DFT results

BLYP gives PdAu5 (space group Cmmm) (remark: doubtful: it includes the strain energy of another functional's geometry) a ΔE_f of 0.02 eV/atom.

DD-RSH-CAM predicts that Ba2Nb2O7 (space group C2/m) (+3% uniaxial strain along [010], other dimensions held) has a computed band gap of 7.67 eV.

HSEsol predicts that KGaGeSeS₃ (space group P1, triclinic) has a computed band gap of 3.53 eV.

HSE06 predicts that CdZn₃Se₂Te₂ (space group Pm, monoclinic) (-3.6% biaxial strain parallel to (010), zero out-of-plane strain) has a softest optical mode frequency at q = 0 (negative if unstable) of 35.50 cm^-1.

r2SCAN predicts that Ta₂V₂AlSn (space group C2/m, monoclinic) has a calculated density of 10.32 g/cc, a mean NN distance of 2.704 Å, a Sn–neighbour distance averaged over the 12 closest atoms of 2.814 Å and an Al–neighbour distance averaged over the 12 closest atoms of 2.810 Å.

LDA predicts that CaYPt₂ (space group P4/mmm, tetragonal) (+0.75% axial strain in the [001] direction) has a softest optical mode frequency at q = 0 (negative if unstable) of 77.81 cm^-1.

PBEsol gives Au₆As₃Te₂Se (space group Cm, monoclinic) a volume per atom of 20.9 Å³/atom.

PBEsol gives MgO₂ (space group Pa-3, cubic) a softest optical mode frequency at q = 0 (negative if unstable) of 217.3 cm^-1, an average lattice thermal conductivity at 300 K of 35.49 W m⁻¹ K⁻¹ and an isotopically pure lattice thermal conductivity κ_pure at 300 K, averaged over x, y and z of 37.48 W m⁻¹ K⁻¹.

r2SCAN gives ZrTi₂Pd₃Zn₆ (space group Imm2, orthorhombic) a near-Fermi-level density of states (DOS, window half-width ≈ 0.4 eV) of 0.446 states/eV per atom, a largest normal-mode wavenumber at the simulation cell's Brillouin-zone center of 260.8 cm^-1 and an E_mix (ref. TiPdZn₂ and ZrPdZn₂, both F-43m) of 2.227 meV/atom.

PBEsol gives LiGeSb (space group P63mc) a volume per atom of 23.0 Å³/atom.

r2SCAN gives Fr₃Cs₃H₂Cl₄ (space group C2/m, monoclinic) a Cl-site bond length averaged over the 6 nearest neighbours of 3.518 Å.

vdW-DF-cx predicts that W₂Al (space group P6₃/mmc, hexagonal) has a volume per atom of 15.2 Å³/atom.